transition-state theory on r²SCAN+rVV10 gives one adsorbed Zr atom on the bare (100) surface of TiN (remark: this method missed its lab check on barriers; the program warned about an electronic state) a rate per path of hopping in the easiest direction (25 °C) of 3.6e+07 s⁻¹, a rate per path of hopping in the easiest direction (100 °C) of 3.1e+08 s⁻¹, a rate per path of hopping in the easiest direction (250 °C) of 3.5e+09 s⁻¹ and a rate per path of hopping in the easiest direction (400 °C) of 1.3e+10 s⁻¹.
transition-state theory on PBEsol predicts that a single Cu adatom on Ru(0001) with Cr in a quarter of its top layer (remark: not checked against measurements; the added element's arrangement is assumed) has a rate per path of hopping in the easiest direction (25 °C) of 5.5e+09 s⁻¹, a rate per path of hopping in the easiest direction (100 °C) of 1.8e+10 s⁻¹ and a rate per path of hopping in the easiest direction (250 °C) of 6.9e+10 s⁻¹.
transition-state theory on r²SCAN+rVV10 gives an individual W adatom on a one-atom-thick Au overlayer lattice-matched to its W(110) substrate (remark: not checked against measurements; a lower site may have been missed; the adatom is metastable, as it's lower once it enters or rearranges the surface; functionals disagree on its spin; the added element's arrangement is assumed) a rate per path of hopping in the easiest direction (25 °C) of 2800 s⁻¹, a rate per path of hopping in the easiest direction (100 °C) of 170000 s⁻¹, a rate per path of hopping in the easiest direction (250 °C) of 1.9e+07 s⁻¹ and a rate per path of hopping in the easiest direction (400 °C) of 2.6e+08 s⁻¹.
transition-state theory on RPBE with r²SCAN+rVV10's prefactor predicts that a single Co adatom on Cu(100) under 1.5% of biaxial compression (remark: not checked against measurements) has a rate per path of hopping in the easiest direction (25 °C) of 3100 s⁻¹, a rate per path of hopping in the easiest direction (100 °C) of 210000 s⁻¹, a rate per path of hopping in the easiest direction (250 °C) of 2.5e+07 s⁻¹ and a rate per path of hopping in the easiest direction (400 °C) of 3.5e+08 s⁻¹.
transition-state theory on RPBE with PBEsol's prefactor gives a single Mo adatom on a single pseudomorphic layer of Ti on Ta(110) (remark: not checked against measurements; the added element's arrangement is assumed) a rate per path of hopping in the easiest direction (25 °C) of 1.8e+06 s⁻¹, a rate per path of hopping in the easiest direction (100 °C) of 3.6e+07 s⁻¹, a rate per path of hopping in the easiest direction (250 °C) of 1.1e+09 s⁻¹ and a rate per path of hopping in the easiest direction (400 °C) of 7e+09 s⁻¹.
transition-state theory on RPBE with PBEsol's prefactor predicts that a lone Ir adatom on a coherently strained 2 ML Ir overlayer on Rh(111) (remark: not checked against measurements; functionals disagree on its spin; the added element's arrangement is assumed) has a rate per path of hopping in the easiest direction (25 °C) of 1e+07 s⁻¹, a rate per path of hopping in the easiest direction (100 °C) of 1.2e+08 s⁻¹, a rate per path of hopping in the easiest direction (250 °C) of 2e+09 s⁻¹ and a rate per path of hopping in the easiest direction (400 °C) of 9.3e+09 s⁻¹.
transition-state theory on RPBE with rev-vdW-DF2's prefactor gives a single Ta adatom on bare θ-TaN(0001), ending in Ta (remark: the same calculation in r2SCAN+rVV10 missed its lab check on barriers) a rate per path of hopping in the easiest direction (25 °C) of 1e+09 s⁻¹, a rate per path of hopping in the easiest direction (100 °C) of 4.3e+09 s⁻¹, a rate per path of hopping in the easiest direction (250 °C) of 2.3e+10 s⁻¹ and a rate per path of hopping in the easiest direction (400 °C) of 5.7e+10 s⁻¹.
transition-state theory on r²SCAN+rVV10 with RPBE's prefactor gives a single Co adatom on Co(0001) at an S coverage of 0.25 ML (remark: not checked against measurements; the added element's arrangement is assumed) a rate per path of hopping in the easiest direction (25 °C) of 110000 s⁻¹, a rate per path of hopping in the easiest direction (100 °C) of 3.9e+06 s⁻¹, a rate per path of hopping in the easiest direction (250 °C) of 2.4e+08 s⁻¹ and a rate per path of hopping in the easiest direction (400 °C) of 2.3e+09 s⁻¹.
transition-state theory on RPBE with r²SCAN+rVV10's prefactor gives a single Ni adatom on Mo(110) (remark: the same calculation in r2SCAN+rVV10 missed its lab check on barriers) a rate per path of hopping in the easiest direction (25 °C) of 530000 s⁻¹, a rate per path of hopping in the easiest direction (100 °C) of 1e+07 s⁻¹, a rate per path of hopping in the easiest direction (250 °C) of 3.1e+08 s⁻¹ and a rate per path of hopping in the easiest direction (400 °C) of 2e+09 s⁻¹.
transition-state theory on PBEsol gives a single Cl atom adsorbed on monolayer MoS2 (remark: the same calculation in r2SCAN+rVV10 missed its lab check on barriers; the prefactor is assumed, and may be tenfold off) a rate per path of hopping in the easiest direction (25 °C) of 2.5e+08 s⁻¹, a rate per path of hopping in the easiest direction (100 °C) of 2.4e+09 s⁻¹, a rate per path of hopping in the easiest direction (250 °C) of 3.4e+10 s⁻¹ and a rate per path of hopping in the easiest direction (400 °C) of 1.6e+11 s⁻¹.
transition-state theory on PBEsol with r²SCAN+rVV10's prefactor gives one adsorbed Au atom on an Ir(111) substrate (remark: the same calculation in r2SCAN+rVV10 missed its lab check on barriers; only a scale, as the barrier is under 3 kT) a rate per path of hopping in the easiest direction (400 °C) of 6.2e+10 s⁻¹.